Calculated properties

Crystal & Symmetry & System & Functional & Remark & Result \\
\hline
CaMgSi$_2$Al & I$\bar{4}$m2 & - & r2SCAN & doubtful: two programs disagree under PBEsol & c-axis lattice parameter 11.10 Å \\
L21 Fe$_2$MnSi & - & +1.6% biaxial strain in the (110) plane & HSE06 & doubtful; without LO-TO splitting & highest Γ-point phonon frequency 334 cm-1 \\